Simulation summary

* cubic Laves phase Cr2Nb, +2% strain applied along the [110] axis: DFT (LDA) density of states within about 0.2 eV of the Fermi level 1.216 states/eV per atom
* BaCaAg2As2 (barium calcium silver arsenide) in P-3m1, +1.5% strain applied along the [11-20] axis: r2SCAN0 computed band gap 1.3 eV
* GaLuO3 in R3m: SCAN energy of formation -2.5 eV per atom
* WPd in P4/nmm: RPA@r2SCAN energy of formation 0.1 eV per atom
* Ni-Cu compound Ni2Cu5 in C2/c: SevenNet-l3i5 (machine-learned potential) shear modulus (Hill average) 52.02 GPa, Young's modulus (Hill average) 141.1 GPa, Poisson's ratio (Hill average) 0.356, longitudinal speed of sound in a polycrystal 5.079 km/s, transverse speed of sound in a polycrystal 2.402 km/s, elastic Debye temperature 357.1 K
* Cu3Al3SiSe8 in P-4: DFT-HSE06 density 4.568 g/cm³, mean distance to the nearest neighbour 2.369 Å, lattice constant a 5.644 Å, lattice constant c 10.63 Å, mean distance from the Al site to its 4 nearest neighbours 2.400 Å
* Ta-Co-Ni compound TaCoNi2 in P4/mmm: AM05 density of states within about 0.2 eV of the Fermi level 0.235 states/eV per atom, mean Fermi velocity 3.036 10⁵ m/s
* NaBrF2 in R-3m: SOGGA energy of formation -1.7 eV per atom
* Mn2AlSi (manganese aluminum silicide) in I4/mmm, (100)-layered antiferromagnetic order: DFT-PBEsol density of states within about 0.4 eV of the Fermi level 0.779 states/eV per atom, largest spin moment on one atom 2.015 μB, energy relative to the ferromagnetic start 67.74 meV per Mn atom
* Ta2VS2Se4 in P3m1: DFT-PBEsol computed band gap 0.0 eV
* Zr-Sc-Ru compound Zr2ScRu3 in Immm: MACE-MPA-0 (machine-learned potential) energy of formation -0.4 eV per atom
* Ni-Au-Cu-In compound NiAuCu2In8 in I4/mmm: PET-OMat-S (machine-learned potential) shear modulus (Hill average) 25.13 GPa, Young's modulus (Hill average) 66.01 GPa, elastic constant C11 89.38 GPa, elastic constant C12 44.60 GPa, elastic constant C13 42.27 GPa, elastic constant C33 92.79 GPa